Re3Ba5O15Br in P6_3cm, #185 by r2SCAN -> electronic permittivity 3.64, ionic permittivity 7.48, refractive index 1.91, birefringence 0.060, reflectance below the gap 0.098, electronic polarisability 46.0 Å³ per formula unit
Sn3WO6 in C2/c by HSE06 -> electronic permittivity 5.36, refractive index 2.31, birefringence 0.123, reflectance below the gap 0.157, electronic polarisability 23.0 Å³ per formula unit
C5H9N2O8Tb in C222_1, #20 by r2SCAN and r2SCAN+rVV10 -> electronic permittivity 2.48, ionic permittivity 3.45, refractive index 1.57, birefringence 0.075, reflectance below the gap 0.050, electronic polarisability 20.2 Å³ per formula unit
ScCo3Ca6O12 in C2, #5 by r2SCAN+U and HSE06 -> electronic permittivity 4.37, refractive index 2.09, birefringence 0.268, reflectance below the gap 0.124, electronic polarisability 31.5 Å³ per formula unit, highest polar longitudinal frequency 678 cm-1